Simulation summary

DFT (r2SCAN) run on ScZrPtCu (F-43m) finished: reflectance dip wavelength = 420 nm, reflectance at the dip = 28 %